{"compound": "VN", "space_group": "Fm-3m", "system": "cleavage on the (110) plane, cut between atomic planes 1.45 Å apart, with V and N outermost on both sides", "method": "r2SCAN", "remark": "in r2SCAN the structure is unstable, or nearly so, even before it's strained; r2SCAN probably overstates the clean faces' magnetism", "rigid separation energy (at a rigid opening of 0.15 Å) [J/m²]": 0.197, "rigid separation energy (at a rigid opening of 0.3 Å) [J/m²]": 0.673, "rigid separation energy (at a rigid opening of 0.45 Å) [J/m²]": 1.275, "rigid separation energy (at a rigid opening of 0.49 Å) [J/m²]": 1.442, "rigid separation energy (at a rigid opening of 0.6 Å) [J/m²]": 1.900, "rigid separation energy (at a rigid opening of 0.8 Å) [J/m²]": 2.679}
{"compound": "IrSi", "space_group": "Pnma", "system": "mode I cleavage on (101), MnP-type cell with c > a > b, cleaved at a 0.98 Å layer spacing, leaving Si atoms topmost on each face", "method": "r2SCAN", "rigid separation energy (at a rigid opening of 1.05 Å) [J/m²]": 3.089, "rigid separation energy (at a rigid opening of 1.4 Å) [J/m²]": 3.797, "rigid separation energy (at a rigid opening of 1.9 Å) [J/m²]": 4.291, "rigid separation energy (at a rigid opening of 2.6 Å) [J/m²]": 4.597, "rigid separation energy (at a rigid opening of 3.6 Å) [J/m²]": 4.722, "rigid separation energy (rigidly separated, far apart) [J/m²]": 4.764}
{"compound": "ZrSi2", "space_group": "Cmcm", "system": "cleavage on the (010) plane, C49 structure, axes c < a < b, cut between atomic planes 1.53 Å apart, with Si outermost on both sides", "method": "r2SCAN", "rigid separation energy (at a rigid opening of 0.15 Å) [J/m²]": 0.108, "rigid separation energy (at a rigid opening of 0.3 Å) [J/m²]": 0.391, "rigid separation energy (at a rigid opening of 0.45 Å) [J/m²]": 0.779, "rigid separation energy (at a rigid opening of 0.6 Å) [J/m²]": 1.210, "rigid separation energy (at a rigid opening of 0.8 Å) [J/m²]": 1.783, "rigid separation energy (at a rigid opening of 1.05 Å) [J/m²]": 2.418}
{"compound": "Cu", "space_group": "Fm-3m", "system": "decohesion at a (111) layer of indium atoms substituting for copper, In areal density 6.03 nm⁻², i.e. 1 per 3 in-plane primitive cells, uncharged cell, interlayer spacing 2.06 Å at the cut", "method": "r2SCAN", "rigid separation energy (rigidly separated, far apart) [J/m²]": 2.249}